{"compound": "WO(AsO4)", "space_group": "C2/c", "method": "r2SCAN+U", "electron DOS effective mass [m_e]": 1.6, "N_c at room temperature [cm^-3]": 4.9e+19, "spacing of the two lowest conduction bands in the spin channel of the CBM [eV]": 0.15, "valence-band hole effective mass [m_e]": 5.5, "DOS effective mass m*_DOS (holes) [m_e]": 11, "effective density of states in the valence band at room temperature [cm^-3]": 9.3e+20}